{"compound": "LaAgCdSb2", "space_group": "No. 156", "method": "r²SCAN", "remark": "without LO-TO splitting", "top optical phonon [cm⁻¹]": 143}
{"compound": "α-rhombohedral boron", "system": "+1.2% (0001) biaxial strain", "method": "GGA-PBEsol", "static permittivity": 9.6, "experimental value": "unstrained B (phase not stated): static permittivity = 13 (at 0.5 MHz)"}
{"compound": "ZnCoB", "space_group": "No. 129", "method": "GGA-PBEsol", "volume [Å³ per atom]": 10.0}
{"compound": "IrNi2GaB", "space_group": "No. 123", "method": "HSE", "volume [Å³ per atom]": 11.7}
{"compound": "SbNS2Cl6", "space_group": "Immm", "system": "at 1.5 GPa", "method": "PBEsol+D3", "calculated band gap [eV]": 0.56}
{"compound": "RuWO4", "space_group": "No. 109", "method": "r2SCAN+D3(BJ)", "volume [Å³ per atom]": 10.9}
{"compound": "Hg2ZnSeTe2", "space_group": "No. 119", "method": "DFT-LDA", "lowest optical phonon at the zone centre (negative if imaginary) [cm⁻¹]": 24.79}
{"compound": "CaPd2As4", "space_group": "No. 139", "method": "GGA-PBEsol", "density of states within about 0.4 eV of the Fermi level [states/eV per atom]": 0.354, "highest zone-centre vibration of the computed cell [cm⁻¹]": 288.7}
{"compound": "Ca3Sn2PbTe6", "space_group": "No. 12", "system": "+1% biaxial strain parallel to (001), zero out-of-plane strain", "method": "HSE", "mean distance to the nearest neighbour [Å]": 3.193, "shortest distance from Te to its first shell of neighbours [Å]": 3.164, "longest distance from Te to its first shell of neighbours [Å]": 3.274}
{"compound": "Ca2MnO3", "space_group": "No. 164", "method": "GGA-PBEsol", "net moment [μB per atom]": 0.83}
{"compound": "In4Ga3As7", "space_group": "No. 160", "method": "PET-OMAD-S (machine-learned potential)", "energy of formation [eV per atom]": -0.22}
{"compound": "BeHgCdTe3", "space_group": "No. 44", "method": "MACE-MPA-0 (machine-learned potential)", "energy of formation [eV per atom]": -0.29}
{"compound": "NbMnIrNi", "space_group": "No. 47", "method": "MACE-MPA-0 (machine-learned potential)", "lowest optical phonon at the zone centre (negative if imaginary) [cm⁻¹]": 129.1}
{"compound": "Pd3Si2", "space_group": "No. 166", "system": "-2.4% (0001) biaxial strain", "method": "HSE", "calculated band gap [eV]": 0.00}
{"compound": "CdGeAsSb", "space_group": "No. 9", "system": "+2% biaxial strain parallel to (100), zero out-of-plane strain", "method": "GGA-PBEsol", "mean distance to the nearest neighbour [Å]": 2.579, "shortest distance from Ge to its first shell of neighbours [Å]": 2.496, "longest distance from Ge to its first shell of neighbours [Å]": 2.675}
{"compound": "RbKS5", "space_group": "No. 8", "method": "EV93", "mean electronic relative permittivity": 3.295, "long-wavelength refractive index (mean over directions)": 1.815}